Li6TaBiO8 (Fmm2) by DFT (PBEsol) → energy of mixing from Li3BiO4 and Li3TaO4 in the I-43m structure 1.326 meV/atom
BiTa3Li12O16 (R3m) by SCAN (remark: doubtful: it includes the strain energy of another functional's geometry) → energy of mixing from Li3BiO4 and Li3TaO4 in the I-43m structure 0.864 meV/atom